Calculated properties

We ran r2SCAN on a neutral Ru vacancy in MgRuAs [P-62m, hexagonal] (54-atom cell, from the pure elements) and found that its formation energy is 0.90 eV. When CaTeMoO6 [P-421m, tetragonal] is calculated with r2SCAN+rVV10, the density is 4.702 g/cm³, the mean distance to the nearest neighbour is 1.863 Å, the lattice constant a is 5.328 Å, the lattice constant c is 8.947 Å and the mean distance from Ca to its 6 nearest neighbours is 2.404 Å. We ran HSE06 on the (0001) surface of Sc4RhNi2 [R-3m] (14.4 Å film) and found that its density of states within about 0.2 eV of the Fermi level is 0.363 states/eV per atom. When the (111) surface plane of vacancy-ordered double perovskite K2TiCl6 [Fm-3m, cubic] (5.6 Å film) is calculated with HSE06, the ionization potential is 7.79 eV. When a Sb atom occupying a Te lattice site (site 2 of 2) in ordered Ba0.5Sr0.5Te [R3m, rhombohedral] (1 in 14) is calculated with r2SCAN, the lattice constant a is 4.757 Å, the lattice constant c is 25.08 Å, the mean distance from the doped site to its 6 nearest neighbours is 3.490 Å and the change in volume per atom is 0.245 %. When Sc2ZrPd3 [P4/mmm, tetragonal] is calculated with PBEsol, the formation energy is -0.80 eV/atom. We ran PBEsol on a S atom occupying a F lattice site (site 3 of 3) in UOF4 [R3m, rhombohedral] (1 in 24) (remark: doubtful: the result may have an error that comes from the set-up or the analysis) and found that its mean distance from the doped site to its 2 nearest neighbours is 2.680 Å. We ran HSE03 on the (110) surface plane of VSnO4 [I41md, tetragonal] (13.9 Å film) (remark: doubtful: it includes the strain energy of another functional's geometry) and found that its surface energy is 1.12 J/m2. When a P atom occupying an As lattice site in Ca4AsS2Cl [I4/mmm, tetragonal] (1 in 4) is calculated with r2SCAN, the lattice constant a is 5.760 Å, the lattice constant c is 11.69 Å, the mean distance from the doped site to its 6 nearest neighbours is 2.825 Å and the change in volume per atom is -0.503 %. We ran PBEsol on Mg2GeO4 [Fd-3m] and found that its static dielectric constant is 8.4. When a neutral Pt vacancy (site 3 of 4) in Pt9InSn2 [P4/mmm, tetragonal] (24-atom cell, from the pure elements) is calculated with SCAN+rVV10 (remark: doubtful: it includes the strain energy of another functional's geometry), the formation energy is 1.19 eV. When the (010) surface plane of ScTi2N2 [Immm, orthorhombic] (6.2 Å film) is calculated with MS1, the computed band gap is 0.00 eV. We ran HSE06 on MgYAu4Zn2 [R-3m, rhombohedral] and found that its density of states within about 0.2 eV of the Fermi level is 0.322 states/eV per atom. We ran LDA on neutral antisite Ga on the Pd sublattice in CaRuPd2Ga4 [R-3m, rhombohedral] (32-atom cell) and found that its density of states within about 0.4 eV of the Fermi level is 0.375 states/eV per atom. When Au4In [I4/m, tetragonal] is calculated with PBEsol, the formation energy is -0.11 eV/atom. We ran HSE06 on a Te atom occupying a Br lattice site in a sheet of CuC2NH2Br (16.7% Te) (remark: doubtful) and found that its ionization potential is 5.00 eV. We ran optB88-vdW on Sc4Ru3Si [P4/mmm, tetragonal] and found that its density of states within about 0.2 eV of the Fermi level is 0.501 states/eV per atom. When Pt4Au4MgAg7 [R3m, rhombohedral] is calculated with MACE-MPA-0 (machine-learned potential), the volume is 17.1 Å³/atom. When KLi2LaI6 [R3, rhombohedral] is calculated with PBEsol, the elastic constant C44 is 5.47 GPa, the highest zone-centre vibration of the computed cell is 219.5 cm⁻¹, the Poisson's ratio (Hill average) is 0.333, the longitudinal speed of sound in a polycrystal is 2.259 km/s, the transverse speed of sound in a polycrystal is 1.130 km/s and the elastic Debye temperature is 113.1 K. When a neutral Ga vacancy (site 3 of 3) in Y2PdAu3Ga4 [P-4m2, tetragonal] (30-atom cell, from the pure elements) is calculated with r2SCAN, the formation energy is 1.42 eV. We ran r2SCAN+SOC on a neutral N vacancy (next to 3 Mo and 3 Ti) in HfTi2MoN4 [P-3m1, trigonal] (32-atom cell, from the pure elements) and found that its formation energy is 3.31 eV. We ran r2SCAN on Cu2AlTeSe2 [Cm, monoclinic] and found that its lattice constant a is 6.902 Å, its lattice constant b is 11.92 Å and its lattice constant c is 6.695 Å. We ran SevenNet-0 (machine-learned potential) on the (11-20) surface plane of Ba2PtSi [R3m, rhombohedral] (4.3 Å film) (remark: doubtful) and found that its surface energy is 0.27 J/m2. When Cd substituting for Pd in V2CoPd [P4/mmm] (1 in 8) is calculated with HSE06, the density of states within about 0.4 eV of the Fermi level is 0.658 states/eV per atom.